DFT (LDA) run on V2IrC [R3m], -0.5% uniaxial strain along [11-20] finished: near-Fermi-level density of states (DOS, window half-width ≈ 0.2 eV) = 0.621 states/eV per atom, mean magnitude of the group velocity on the Fermi surface = 3.008 10⁵ m/s
WC run on CsRbLi₂BrCl₃ [#8] (remark: doubtful: it includes the strain energy of another functional's geometry) finished: ΔH_mix relative to CsRbLi₂Br₄ (Amm2) and CsRbLi₂Cl₄ (Amm2) = 7.798 meV per atom
rev-vdW-DF2 run on TaSe₂H [#160] finished: lowest Γ-point phonon frequency excluding acoustic modes (imaginary reported as negative) = 152.7 cm-1
optB86b-vdW run on MgAuZn [#74] finished: atomic volume = 17.4 Å^3/atom
DFT-PBEsol run on SnGe₂N₄ [#74], under biaxial strain of +0.5% in the (010) plane finished: lowest Γ-point phonon frequency excluding acoustic modes (imaginary reported as negative) = 102.1 cm-1, κl,avg (300 K) = 24.55 W m-1 K-1, average lattice thermal conductivity of the isotopically pure crystal at 300 K = 25.59 W m-1 K-1
DFT (r2SCAN) run on TiGeO₄ [#13] finished: theoretical smallest valence-to-conduction band gap at the same k-point = 3.007 eV
DD-r2SCANH run on HfGe₅N₈ [#216] finished: theoretical bandgap = 3.27 eV
HISS run on SrZnO₂ [#152] finished: Debye temperature from elastic constants = 362.8 K
DFT-PBEsol run on BaSr₃Ag₄In₄ [#6] finished: ΔHf = -0.37 eV atom⁻¹
DFT (r2SCAN) run on Sr₂Cu₂HfSe₅ [#12] finished: lowest Γ-point phonon frequency excluding acoustic modes (imaginary reported as negative) = 31.44 cm-1
hybrid DFT (HSE06) run on Pt₃Se₂ [#155] finished: near-Fermi-level density of states (DOS, window half-width ≈ 0.2 eV) = 0.346 states/eV per atom
evGW0@r2SCAN run on Sr₃SSe₂ [#164] finished: theoretical bandgap = 3.97 eV
DFT (LDA) run on Bi3SbS4Br4 [P1], +1.2% biaxial strain in the (100) plane finished: strain energy per atom = 1.388 meV per atom, mean in-plane stress σ∥ (positive = tensile) = 0.699 GPa
MEAM (force field) run on PdCu₂ [#12], +2.4% [100] uniaxial strain, lateral dimensions fixed (remark: without LO-TO splitting) finished: highest phonon wavenumber at q = 0 (without LO–TO splitting) = 196 cm-1
HISS run on NbRu₃ [#25] finished: theoretical bandgap = 0.00 eV [experiment: NbRu3 (phase not stated): band gap 0 eV (a metal, no gap)]
HSE06+BSE run on SrAl₄O₇ [#15], under biaxial strain of +1% in the (001) plane finished: refractive index at λ = 589 nm from the Bethe–Salpeter equation = 1.717 [experiment: unstrained SrAl4O7 (C2/c): refractive index 1.64 (at 589 nm, greatest principal value)]